Calculated properties

When interstitial O at the asymmetric 61.9° grain boundary (1 -5 5)/(-7 -1 1) (Σ17) in fluorite CoSi2 (site ranked 41 of 77 from the most stable by a learned potential, 0.99 solute atoms per nm²) is calculated with DFT (PBEsol) (remark: not checked against measurements; may depend on the cell's size), the segregation energy E_seg referenced to the lowest-energy site in bulk CoSi2 (negative = favorable) is 0.12 eV.